Computed values

formula; space group; theory; remark; result
Mg₆SSe₂Te₃; P-62m; PET-OMAD-S (machine-learned potential); -; "transverse sound velocity vt of the polycrystalline aggregate 2.389 km s⁻¹; elastic Debye temperature θD 281.4 K"
spinel In₂MnO₄; -; DFT (LDA); "not the ground state; doubtful"; "mean density of states in a window of roughly ±0.4 eV centred on EF 0.043 states/eV per atom; spin polarization ratio near the Fermi energy 73.25 %"